At the r²SCAN level, yttrium oxyselenide (space group P3̄m1, trigonal) (-3% strain applied along the [112̄0] axis) shows an avg. transverse strain εT of 0.870 %.
At the HSE06 level, Zr2CSn (space group R-3m) shows a calculated energy band gap of 0.00 eV.
According to PET-OMat-S (machine-learned potential), BeCd2Se3 (space group Cc) (remark: without LO-TO splitting) has a highest Γ-point phonon frequency of 451 cm⁻¹.
At the r²SCAN level, CrMn₂Ni (space group Fm3̄m, cubic) shows a density of states within about 0.2 eV of the Fermi energy of 0.451 states/eV per atom, an average vF of 2.048 10⁵ m/s, a spin polarization around the Fermi energy of 77.20 % and a maximum local spin moment of 3.907 μ_B.
At the PBEsol level, PbZn₄SeTe₄ (space group R3m, rhombohedral) (cell parameters taken from CdZn₄SeTe₄) (remark: without LO-TO splitting) shows a highest Γ-point phonon frequency of 228 cm⁻¹.
According to HSE06, Cu2InGaS4 (space group I-4) (+5.4% shear strain between [001] and [110]) (remark: without LO-TO splitting) has a highest Γ-point phonon frequency of 353 cm⁻¹.
At the HSE06 level, BaSr₂NiO₄ (space group C2/c, monoclinic) (at 7.5 GPa) shows a volume of 15.3 Å^3/atom.
According to r²SCAN, Ti₃Ge (space group Pm3̄n, cubic) has a density ρ of 5.635 g/cm3, an average nearest-neighbor distance ⟨dNN⟩ of 2.590 Å, a unit-cell parameter a of 5.032 Å and a Ti-site bond length averaged over the 14 nearest neighbours of 2.924 Å.